First-principles data

pyrochlore Y$_{2}$Mo$_{2}$O$_{7}$ (+0.8% uniaxial strain along [001]) was studied in PBEsol+DMFT, where its theoretical band-gap energy equals 0.00 eV.

Within HSE, Hf4CP in I41md is found to have a theoretical band-gap energy of 0.00 eV.

Within HSE, monoclinic lead magnesium tungsten oxide (Pb$_{2}$MgWO$_{6}$) in #14 is found to have a theoretical band-gap energy of 3.22 eV.

trigonal GeSi$_{2}$ in #164 (-2.4% biaxial strain in the (0001) plane) was studied in rSCAN, where its theoretical band-gap energy equals 0.24 eV.

Within WC, tetragonal intermetallic KCu$_{4}$Bi$_{3}$ in #123 is found to have a theoretical band-gap energy of 0.00 eV.

triclinic C$_{18}$H$_{4}$Cl$_{4}$N$_{4}$S$_{4}$ in #2 was studied in rVV10, where its theoretical band-gap energy equals 1.14 eV.

rhombohedral vanadium titanium carbide (V$_{4}$TiC$_{5}$) in #166 (at 1.5 GPa) was studied in HSE, where its theoretical band-gap energy equals 0.00 eV.

Within GW (G0W0 from PBEsol), tetragonal K$_{2}$MgCl$_{2}$I$_{2}$ in #139 is found to have a theoretical band-gap energy of 5.97 eV.

C2ZnN2S2 in C2/m (at 0.5 GPa) was studied in DSH, where its theoretical band-gap energy equals 3.78 eV.

Within B1WC, trigonal cesium manganese fluoride (Cs$_{2}$MnF$_{6}$) in #164 (+2% biaxial strain in the (0001) plane, other dimensions held) is found to have a theoretical band-gap energy of 5.00 eV.

Within HSE, tetragonal yttrium cobalt phosphide (YCo$_{2}$P$_{2}$) in #139 is found to have a theoretical band-gap energy of 0.00 eV.

TaNbRu2Cu4 in Pmm2 (+2% uniaxial strain along [001], other dimensions held) was studied in r²SCAN, where its theoretical band-gap energy equals 0.00 eV.

Within HSE12, monoclinic Cu$_{2}$HgGeS$_{2}$Te$_{2}$ in #5 is found to have a theoretical band-gap energy of 0.95 eV.

V2Sn3S10 in C2/m (on the lattice of V2Sn3Se10) was studied in HSE06+D3(BJ), where its theoretical band-gap energy equals 0.51 eV.

Within GGA-PBEsol, Mg2La2Sb2As in I4/mmm is found to have a theoretical band-gap energy of 0.00 eV.

orthorhombic titanium platinum oxide (TiPtO$_{4}$) in #44 was studied in DFT-LDA, where its theoretical band-gap energy equals 0.00 eV.

Within GGA-PBEsol, tetragonal Ga$_{3}$In$_{2}$P$_{2}$Sb$_{3}$ in #119 is found to have a theoretical band-gap energy of 0.00 eV.

CsCl-type CoSi was studied in GW (G0W0 from PBEsol), where its theoretical band-gap energy equals 0.00 eV.

Within HSE, rhombohedral magnesium titanium oxide (MgTiO$_{3}$) in #167 is found to have a theoretical band-gap energy of 4.00 eV. Experimentally, MgTiO3 (R-3) has a band gap of 3.7 eV (298 K).

B1 ZnO was studied in HSE, where its theoretical band-gap energy equals 2.54 eV. Experiment gives ZnO (P63mc) a band gap of 3.25 eV (direct).

wurtzite AlP in P63mc was studied in HSE, where its theoretical band-gap energy equals 2.68 eV. Experiment gives AlP (zincblende, F-43m) a band gap of 2.52 eV (300 K, indirect).

CuCoSnSe4 in Imma (on the lattice of CuCoSnS4) was studied in HSE, where its theoretical band-gap energy equals 0.67 eV.

Within HSE, tetragonal intermetallic SrRu$_{2}$Ga$_{2}$ in #139 is found to have a theoretical band-gap energy of 0.00 eV.

Within HSE, Cu2MnSiSe4 in Pmn21 is found to have a theoretical band-gap energy of 1.78 eV.